First-principles data

WC predicts that the (110) face of V3GeN (Cmcm) (11.5 Å film) has a calculated electronic band gap of 0.0 eV.

DFT-PBEsol predicts that a neutral Al-on-Ga antisite (next to 4 P) in Ga2Al2P3As (R3m) (32-atom cell) has a mean radial shift ⟨Δr⟩ of the defect's first neighbours (negative if inward) of 0.003 Å and a max. displacement of host atoms of 0.005 Å.